DFT results

## three-coordinate F in the HfO2 layer of a HfO2 (3 nm)/SiO2 (1.4 nm) gate stack with an interface dipole of −0.2 V
DFT (PBEsol) results
equivalent oxide thickness (EOT): 2.08 nm